Calculated properties

We ran HSE06 on the orthorhombic scandium monogermanide (001) surface (space group Pnma) (8.1 Å slab) and found that its workfunction is 3.9 eV.

We ran EAM (force field) on the hexagonal Ni$_2$PdCo$_3$ (11$\bar{2}$0) surface (space group P$\bar{6}$m2) (7.6 Å slab) and found that its γ$_{surf}$ is 2.0 J/m2.

We ran r²SCAN on a thin film exposing the (11$\bar{2}$0) face of AlCoIr$_2$ (roughly 8 Å in thickness, outermost Al sites occupied by Cu) and found that its electronic density of states near the Fermi level (within about 0.2 eV) is 0.812 states/eV per atom, its spin polarization near the Fermi level is -8.85 % and its largest atomic spin magnetic moment is 2.048 μ_B.

We ran r²SCAN+rVV10 on a neutral Si vacancy defect in orthorhombic Ba$_3$SiCl$_2$ (space group Immm) (supercell size: 30 atoms, reference: pure elements) and found that its formation energy E$_f$ is 1.4 eV.

When a neutral Cd vacancy in BeCdSe2 (space group P-4m2) (32-atom cell) is calculated with TPSS (remark: doubtful: the moment doesn't fit the electron count, so bands are partly filled on this k-mesh), the net spin magnetisation per cell is 1.704 μ_B and the largest atomic spin magnetic moment is 0.208 μ_B.

We ran PBEsol on the tetragonal Mo$_5$WTa$_4$ (110) surface (space group P4/mmm) (6.8 Å slab) and found that its workfunction is 4.7 eV.

We ran rev-vdW-DF2 on orthorhombic Ti$_2$HfSe (space group Cmcm) (remark: doubtful: it includes the strain energy of another functional's geometry) and found that its ΔE$_f$ is -0.7 eV/atom.

We ran WC on the (100) surface of MgPt5Ag2 (space group I4/mmm) (9.8 Å film) and found that its workfunction is 4.8 eV.

When the orthorhombic GaInSb$_2$ (110) surface (space group Pmc2$_1$) (3.9 Å slab) is calculated with PBEsol, the E$_{vac}$ − E$_{CBM}$ is 3.7 eV.

We ran r²SCAN on monoclinic CuLaSrTe$_3$ (space group P2$_1$/m) (remark: doubtful) and found that its hole effective mass (harmonic mean over directions) is 0.752 mₑ.

We ran r²SCAN on the orthorhombic NaK$_2$I$_3$ (100) surface (space group Immm) (7.2 Å slab) and found that its computed band gap is 3.8 eV.

We ran r²SCAN on a thin film exposing the (001) face of Ti$_2$HfSb (around 8 Å in thickness, indices relative to the ordered structure's axes, outermost Ti exchanged for Ta) and found that its workfunction is 4.3 eV.

We ran HSE06 on a thin film exposing the (100) face of SnAg$_2$ (approximately 7 Å thick) and found that its workfunction is 4.2 eV.

We ran PBEsol on As substituting for Sb in Sc4Ge2Sb (space group I-42d) (1 in 4) and found that its energy of substitution is -0.8 eV.

We ran PET-OMat-S (machine-learned potential) on Li at the Cu position in cubic Cu$_4$AgTi (space group F$\bar{4}$3m) (1 out of 16) and found that its energy of substitution is 0.0 eV.

When the tetragonal AlCu$_4$Sc$_5$ (110) surface (space group P4/mmm) (9.1 Å slab) is calculated with r²SCAN+D3(BJ)-ATM, the γ$_{surf}$ is 1.6 J/m2.

We ran HSE06 on the (100) surface of Ni2AuCu (space group I-4m2) (7.3 Å film) and found that its magnetization M is 0.5 μ_B/atom.

We ran r²SCAN on orthorhombic CoCa$_2$C$_2$N$_2$ (space group Ibam) and found that its a-axis length is 7.292 Å, its unit cell dimension b is 9.787 Å and its lattice parameter c is 4.904 Å.

We ran PET-OMAD-S (machine-learned potential) on monoclinic In$_3$Al$_2$NAs$_3$Sb (space group Cm) and found that its G$_H$ is 27.24 GPa, its Young's modulus (Voigt–Reuss–Hill average) is 71.13 GPa, its Γ-point frequency of the computational cell's topmost phonon branch is 687.0 1/cm, its ΔH$_{mix}$ relative to Al$_5$NAs$_3$Sb (Cm) and In$_5$NAs$_3$Sb (Cm) is -51.16 meV per atom, its ν (Hill average) is 0.306 and its polycrystalline longitudinal sound velocity is 4.282 km/s.

When a neutral Al vacancy defect (4-fold site) in tetragonal Al$_3$GaLa (space group I4mm) (supercell size: 45 atoms, reference: pure elements) is calculated with HSE06 (remark: doubtful: it includes the strain energy of another functional's geometry), the formation energy E$_f$ is 0.7 eV.

We ran TM on a neutral Ta vacancy defect (site 1 of 2) in monoclinic Ru$_7$Nb$_2$Ta$_2$Ti$_3$ (space group Pm) (28-atom supercell) and found that its electronic density of states near the Fermi level (within about 0.4 eV) is 0.624 states/eV per atom.

When the tetragonal GaLa$_3$O (110) surface (space group P4/mmm) (5.3 Å slab) is calculated with r²SCAN, the workfunction is 2.7 eV.

We ran r²SCAN+SOC on the orthorhombic Pt$_2$TaSi$_3$ (010) surface (space group Pmc2$_1$) (9.3 Å slab) and found that its electronic density of states near the Fermi level (within about 0.2 eV) is 0.358 states/eV per atom.

When Cd at the Al position in trigonal Sn$_2$Al$_3$CoSc$_3$ (space group P31m) (1 out of 9) is calculated with r²SCAN, the energy of substitution is 0.7 eV.

When a neutral S vacancy defect (site 1 of 6) in monoclinic Zn$_7$S$_6$Te (space group Cm) (42-atom supercell) is calculated with HSE06, the computed largest E$_g$ near the Fermi energy is 2.063 eV and the computed energy of the lowest unoccupied state relative to the highest occupied state is 2.063 eV.

When the tetragonal InScSr (100) surface (space group P4/nmm) (4.9 Å slab) is calculated with r²SCAN, the γ$_{surf}$ is 0.8 J/m2.

When Zn substituting for Ga in a sheet of RhGaSe3 (1 in 4) is calculated with PBEsol, the energy of substitution is 0.8 eV.

When the (110) surface of AgAt (space group F-43m) (14.1 Å film) is calculated with PBEsol (remark: doubtful: the cells may differ in a second way, such as a distortion that only some of them made, so their differences needn't come from the stated change), the VBM depth below vacuum is 5.4 eV.

When a neutral Fe vacancy defect in monoclinic FeNaGe$_2$O$_6$ (space group C2/c) (40-atom supercell) is calculated with r²SCAN (remark: not the ground state), the computed largest E$_g$ near the Fermi energy is 0.457 eV and the computed energy of the lowest unoccupied state relative to the highest occupied state is 0.000 eV.

We ran PBEsol on Au at the Ag position in orthorhombic Zn$_8$Ag$_2$Ir (space group Immm) (1 out of 8) and found that its electronic density of states near the Fermi level (within about 0.4 eV) is 0.265 states/eV per atom.

When trigonal GaZn$_2$Y$_3$ (space group P$\bar{3}$m1) is calculated with PET-MAD-S 1.6 (machine-learned potential), the minimum optical phonon frequency ω$_{min}$ at the Γ point (imaginary modes negative) is 80.86 1/cm.

When monoclinic Pt$_5$Se$_2$S$_2$ (space group Pc) is calculated with r²SCAN, the ρ$_{calc}$ is 12.39 g/cc, the average nearest-neighbor distance is 2.376 Å, the a-axis length is 6.517 Å, the unit cell dimension b is 4.571 Å, the lattice parameter c is 11.00 Å and the β (conventional cell) is 101.6 °.